formula & symmetry & case & method & remark & conduction band minimum below the vacuum level [eV] & measured \\
\hline
Hf2Sn2S3Se5 & Cm & sheet, 2 layers & r²SCAN+D3(BJ) & doubtful & 5.2 & - \\
monoclinic Hf$_{2}$SSe$_{3}$ & Pm & isolated sheet, 2 layers & PBE0@PBE & - & 4.4 & - \\
rhombohedral MgCdSe$_{2}$ & R3m & (11-20) surface, 8.5 Å film & revPBE+D3(BJ) & - & 3.8 & - \\
rhombohedral LiAgF$_{2}$ & R-3m & (10-10) surface, 5.1 Å film & revPBE+D3(BJ) & - & 4.3 & - \\
Zn6P3I2Cl & - & sheet & DFT-PBE & doubtful & 3.0 & - \\
alpha-TeO$_{2}$ & - & (001) surface, 5.6 Å film & DFT-HSE06 & - & 4.5 & - \\
rhombohedral HgZn$_{4}$S$_{5}$ & R3m & (11-20) surface, 3.8 Å film & DFT-PBEsol & - & 3.7 & - \\
hexagonal SiC & P6$_{3}$/mmc & (10-10) surface, 4.9 Å film & DFT-PBEsol & - & 5.8 & SiC (6H, P63mc): electron affinity 3.45 eV \\
Mo2Se3Te & - & sheet & DFT-HSE06 & - & 3.8 & - \\
trigonal TlGaSeTe & P3m1 & isolated sheet, 2 layers & DFT-HSE06 & doubtful & 4.8 & - \\
AlAs & - & (110) surface, 6.1 Å film & r²SCAN+rVV10 & - & 5.1 & AlAs (zincblende, F-43m): electron affinity 3.51 eV (298 K) \\
tetragonal ZrO$_{2}$ & P4$_{2}$/nmc & (100) surface, 9.0 Å film & DFT-PBEsol & - & 2.1 & ZrO2 (phase not stated): electron affinity 2.4 eV \\
anticotunnite Na$_{2}$S & - & (010) surface, 6.5 Å film & DFT (LDA) & - & 2.7 & - \\
β-Ge3N4 & P63/m & (0001) surface, 6.2 Å film & DFT-r2SCAN & - & 4.9 & - \\
orthorhombic Sn$_{2}$SSe & Pmn2$_{1}$ & (100) surface, 4.1 Å film & DFT-PBEsol & - & 4.1 & - \\
monoclinic SnGeTe$_{2}$ & Cm & (010) surface, 12.9 Å film & HSE06@PBE & - & 3.9 & - \\